Simulation summary

compound & system & method & remark & segregation energy at the most stable site, relative to a substitutional site in bulk Cu (negative = favorable segregation) [eV] \\
\hline
W at the Σ13 (431)[-111] STGB in fcc Cu & one impurity atom per 0.98 nm² & DFT-PBEsol & the same calculation in r2SCAN missed its lab check & -0.50 \\